1. amorphous 2:1:1 indium-gallium-zinc oxide, Zn atom (bonded to 3 O; to 4 O without the defect; 2.38 Å from the defect) at an O vacancy (charge 0; the missing O was bonded to 1 In, 2 Ga and 1 Zn; nearest metals Ga at 1.6 Å, Ga at 1.6 Å, In at 2.2 Å, Zn at 2.4 Å and In at 3.7 Å): LAK on r2SCAN geometries (remark: such values missed their lab check; a learned potential made the glass) nuclear quadrupole coupling constant C_Q of ⁶⁷Zn 53.0 MHz
2. one additional C atom incorporated in an amorphous TaC matrix, ensemble average over cells, tunneling effects ignored: RPBE + harmonic transition-state theory on rescaled r2SCAN geometries and vibrations (remark: not checked against measurements; the glass itself settled at a site, which makes this unsure; a cell of the glass isn't fully settled; the settled glass's own saddles weren't calculated, which makes the barrier unsure; a most stable site has a host atom moved to another place, and a lower one may have been missed; the chain of hops may not join up in DFT; exchange with the host's own atoms wasn't searched, and may be easier; for H in metallic glasses such barriers are mostly above the measured ones; a learned potential made the glass; may be off by several orders of magnitude) log10 of the diffusion coefficient in m²/s at 25 °C -57.0, log10 of the diffusion coefficient in m²/s at 100 °C -46.9, log10 of the diffusion coefficient in m²/s at 400 °C -29.1
3. H-covered Si(110) with one adatom bound to each topmost Si, etch step (*Si)(*SiH)2Si(CH3) + HCl(g) → (*Si)(*SiH)SiCl(CH3) + *SiH2 (HCl breaking the Si-Si chain bond), in-plane cell area of 1.25 nm²: transition-state theory on r2SCAN+rVV10 (remark: this method missed its lab check on barriers) log10(r/s⁻¹) for barrier crossing per vacant site from the gas at 1 Torr and 25 °C -25.2, log10(r/s⁻¹) for barrier crossing per vacant site from the gas at 1 Torr and 250 °C -13.2, log10(r/s⁻¹) for barrier crossing per vacant site from the gas at 1 Torr and 600 °C -6.8, log10 k (k in s⁻¹, reaction from the adsorbed state, 25 °C) -18.7, log10 k (k in s⁻¹, reaction from the adsorbed state, 250 °C) -5.9
4. silicon carbodiimide nitride (Aea2), Ru_Si: DD-RSH-CAM (remark: less sure for a partly filled d or f shell; the carriers may be the host's own; a charge may not be stable) ε(-1/-2) − Ev 4.88 eV, Ec − ε(-1/-2) 2.57 eV, ε(-2/-3) − Ev 6.84 eV, Ec − ε(-2/-3) 0.62 eV
5. Mn occupying Al sites at the coincidence-lattice interface of NiAl(110) against Ta-terminated TaN(0001) (WC structure), one impurity atom per 1.51 nm², near-coincidence match of 13:20 surface cells, in-plane rotation 16.1°, misfit accommodated by straining TaN 1.5% and -0.6%: DFT-r2SCAN (remark: not checked against measurements; an idealized interface, with no sites tried inside the TaN; the host has moments that may be an artifact; the conductor would break within itself first) impurity segregation energy to the cleaved TaN face from substitutional solution in bulk NiAl (negative favours segregation) 1.62 eV
6. the gas-phase silylation Sc(N(CH3)2)3 + Si2H6 → Sc(N(CH3)2)2(SiH3) + SiH3N(CH3)2: PW6B95-D3(BJ)//ωB97X-D3(BJ) (remark: not checked against measurements) TS enthalpy at 298 K relative to separated reactants (singlet pathway, step 2 of 2) -21.0 kJ mol⁻¹
7. zinc(II) oxide, Zn-site Tc, charge +2, spin 1/2, about Cs symmetry: PBEsol on HSE06 geometries (remark: the ground state is unsure) integrated spin density summed over all O sites 0.18 electrons, integrated spin density summed over all Tc sites 0.81 electrons, integrated spin density summed over all Zn sites 0.01 electrons
8. gaseous Fe(OAc)2, name: bis(acetato)iron: G0W0@ωB97X-D3(BJ)//ωB97X-D3(BJ) (remark: not checked against measurements) EB of occupied level 19 (numbered from the HOMO, degenerate levels grouped) 16.4 eV, EB of occupied level 20 (numbered from the HOMO, degenerate levels grouped) 16.8 eV, EB of occupied level 21 (numbered from the HOMO, degenerate levels grouped) 18.6 eV, EB of occupied level 22 (numbered from the HOMO, degenerate levels grouped) 24.4 eV, EB of occupied level 23 (numbered from the HOMO, degenerate levels grouped) 30.3 eV, EB of occupied level 24 (numbered from the HOMO, degenerate levels grouped) 33.4 eV
9. Si-O bond breaking by H3PO4(aq) in SiO2 modeled as a Si(OH)2F-OSi(OH)3 cluster, with 4 extra explicit water molecules and 1 M etchant, via an associative route other than the lowest route identified: PBE0-D3(BJ)/SMD//B3LYP-D4 (remark: this method missed its lab check) Gibbs free energy barrier at 25 °C (largest rise from the reactants or any preceding minimum) 58.2 kJ mol⁻¹
10. zinc-blende GaSb (F-43m), Si on Sb's site next to a vacancy of Sb, charge 0, C1 symmetry, local vibrational mode: the highest of 3: DFT-r2SCAN change in harmonic wavenumber when the defect's silicon-28 atom is replaced by silicon-30 -10.0 1/cm
11. F-covered GaN(0001) having three F atoms for each four uppermost Ga, reaction GaBr* + F* + SiBr4(g) → GaBr2* + SiFBr3(g) at a top Ga atom (originally bonded to 3 N and 3 F), cell area 1.40 nm²: rev-vdW-DF2//r2SCAN+rVV10 (remark: not checked against measurements; a state may be metastable; the polar slab has an unscreened field) energy change on ligand uptake -1.05 eV
12. W(CH3)6 (g) + 6 H2O2 (g) = W (s) + 6 CO2 (g) + 15 H2 (g): ωB97M(2) with measured sublimation enthalpies (remark: the same calculation in ωB97M-V missed its lab check) change in enthalpy on reaction, ΔH, at 298 K -18.37 eV
13. bare GaP(110), etch step *GaCl + Cl2(g) → *GaCl-Cl + Cl (on 1 P), where Cl is shared with Ga (Cl2 splitting its Cl-Cl bond; once the site has reacted with 1 Cl2), 1.25 nm² cell: HSE06-D3(BJ)//r2SCAN+rVV10 (remark: not checked against measurements; a barrierless path may exist; a higher saddle may lie on the way; a lower path may exist; the molecule first splits at other atoms; the saddle covers only a later part of the step; the saddle covers only part of the step) activation energy of the reverse reaction 0.07 eV
14. GeO2 on (001) germanium, Ge atom (bonded to 1 O at 1.78 Å and 3 Ge at 2.47 to 2.54 Å; 1.5 Å from the defect's centre; 1.2 Å into the Ge from the interface) at an O vacancy (charge 0; 0.1 Å into the amorphous GeO2 from the interface) in a stack: r2SCAN ΔSCF on HSE06 geometries (remark: atoms' shifts narrowly missed their lab check; one small model of the interface) ΔEB(Ge 2p) referenced to the mean EB inside the Ge without the defect 0.61 eV
15. the reaction N2O* → NO* + N* on Mo(110) precovered with 10.7 O per nm², 1.12 nm² cell: rev-vdW-DF2 (remark: this method missed its lab check on clean surfaces' barriers; the layer rearranges into a higher form than its reference, and a lower one may exist; an adsorbed state may be short-lived; it may split as it lands; the layer has a lower arrangement that the search missed; the barrier may be far too high, as the path may not begin at the reactant's lowest pose; the barrier may be far too high, as the top wasn't joined to the reactant; no saddle, as the path falls straight to the products) energy barrier of the proposed pathway from the adsorbed reactant 0.65 eV
16. alpha-quartz GeO2 (P3121), interstitial Ni: DD-RSH-CAM (remark: a lower state may be missing; a charge may not be stable; the carriers may be the host's own; this method missed its lab check) maximum stable charge state, q_max 4 e